DFT results

| Formula | Case | Theory | Substitution energy [eV] |
|---|---|---|---|
| SbBO3 | P substituting for Sb in a sheet, 1 in 6 | r²SCAN+D3(BJ) | -0.21 |